DFT results

alpha-V2O5
functional: DD-r2SCANH
calculated VBM–CBM gap: 3.84 eV
expt.: band gap = 2.1 eV

LiTa2NbO8 in Cm, No. 8
functional: SCAN+rVV10
V/N: 13.1 Å^3/atom

SnCd3Te4 in I-42m, No. 121
functional: MS1
E_form: -0.30 eV atom⁻¹

rutile-type RuO2, uniaxial strain ∥ [100]: +1.5%, transverse dimensions constant
functional: HSE06
DOS within ~0.2 eV of EF: 0.185 states/eV per atom
E(ε) − E(0): 2.572 meV per atom
uniaxial tensile stress (negative in compression): 5.367 GPa

RuRhSn4 in I422, No. 97
functional: HSE06
calculated VBM–CBM gap: 0.00 eV

TiCoPtGa in I-4m2, at 4 GPa
functional: HSE06
calculated VBM–CBM gap: 0.00 eV

TiNb3 in Fm-3m
functional: PBEsol
DOS within ~0.2 eV of EF: 1.796 states/eV per atom
average Fermi velocity: 4.116 10⁵ m/s
G_Hill: 21.32 GPa
E_VRH: 61.30 GPa
stiffness matrix element C11: 213.0 GPa
stiffness matrix element C12: 138.8 GPa
expt.: Ti0.25Nb0.75 (alloy, Im-3m): Young's modulus = 104 GPa (298 K, dynamic impact)

Ta2Ti4C3N3 in P3m1, No. 156
functional: HSE06
E_form: -1.17 eV atom⁻¹

La2Zn2Sn in Immm, No. 71
functional: HSE06
V/N: 26.0 Å^3/atom

Cs2AgRhCl6 in P-3m1, +2% biaxial strain in the (10-10) plane
functional: LDA
calculated direct gap Eg,dir: 1.352 eV

CaFe2I6 in C2/m, on the lattice of PbFe2I6
functional: BEEF-vdW
net magnetization: 0.89 μB/atom

hexagonal-diamond Ge in P63/mmc, -1.5% uniaxial strain along [1-100]
functional: PBEsol
E(ε) − E(0): 2.113 meV per atom
uniaxial tensile stress (negative in compression): -1.962 GPa